Simulation summary

HSE06 hybrid DFT run on O5Ta2 in Cmmm finished: longest Ta bond length in the first coordination shell = 2.198 Å